Simulation summary

C1 Mn1 Y2 Zn1 in P4/mmm by r²SCAN -> ratio of absorption cross-section to particle volume for a small sphere suspended in water at wavelengths of 400 to 700 nm 18 μm²/μm³, ratio of absorption cross-section to particle volume for a small sphere suspended in water at wavelengths of 700 to 1350 nm 6.8 μm²/μm³
Br8 Co2 K3 in R$\bar{3}$m by r2SCAN+U+rVV10 -> electric field gradient V$_{zz}$ at Co 0.31 ×10²¹ V/m², cobalt electric field gradient (EFG) asymmetry parameter 0.00, Co NQCC (absolute value) 3.19 MHz, highest zero-field quadrupole resonance frequency of the Co nuclei 0.683 MHz
Al1 Si1 Tm1 in Cmcm by r²SCAN -> ratio of absorption cross-section to particle volume for a small sphere suspended in water at wavelengths of 400 to 700 nm 11 μm²/μm³, ratio of absorption cross-section to particle volume for a small sphere suspended in water at wavelengths of 700 to 1350 nm 4.3 μm²/μm³
As4 Cu1 La2 Pt3 in P$\bar{4}$m2 by r²SCAN -> V/N 19.6 Å³ per atom
Ca1 H8 Hf1 Na2 in I$\bar{4}$ by r2SCAN shifted to the HSE06 gap -> long-wavelength index of refraction 1.84, clamped-ion dielectric permittivity ε(∞) 3.40, real refractive index (589 nm) 1.90, double refraction at long wavelengths 0.013, double refraction for 589 nm light 0.004, Abbe's number 20
Bi2CdO4 in I41/amd by r²SCAN -> formation enthalpy -1.28 eV atom⁻¹
Ge1 S3 Sn1 in P2$_1$/c by r2SCAN+rVV10 -> number of electrons in occupied 3p states per S atom 4.5, band center ε_3p − E$_{VBM}$ of occupied S states -3.06 eV
Li6 S6 U1 in R$\bar{3}$m by r²SCAN -> number of electrons in occupied 6d states per U atom 2.9, number of electrons in occupied 5f states per U atom 2.8, band center ε_5f − E$_{VBM}$ of occupied U states -1.32 eV, number of electrons in occupied 3p states per S atom 4.8, band center ε_3p − E$_{VBM}$ of occupied S states -1.74 eV
Rb4Ce3US8 in R-3m by r2SCAN+rVV10 -> depth of the other spin channel's band edge below the valence band maximum 2.57 eV, CBM offset between the two spin channels 0.26 eV
Au1 Ga1 S2 in I$\bar{4}$2d by r2SCAN shifted to the HSE06 gap -> long-wavelength index of refraction 2.82, clamped-ion dielectric permittivity ε(∞) 7.94, real refractive index (589 nm) 2.97, double refraction at long wavelengths 0.051, double refraction for 589 nm light 0.201, direct optical absorption onset E$_{onset}$ at 1 μm⁻¹ 1.08 eV
B1 Ba3 P1 S7 in Pnma by r2SCAN+rVV10 -> elastic stiffness constant C$_{44}$ 16.3 GPa, elastic stiffness constant C$_{55}$ 14.7 GPa, elastic stiffness constant C$_{66}$ 13.5 GPa
ScPdPtAl in F-43m by r²SCAN (remark: metallic, and in good metals electrons carry most of the heat) -> B/G 4.04, longitudinal acoustic velocity 4.65 km/s, transverse elastic wave velocity v$_t$ 2.01 km/s, average sound velocity 2.27 km/s, Debye temperature θ$_D$ 268 K, minimum lattice thermal conductivity 0.76 W/(m·K)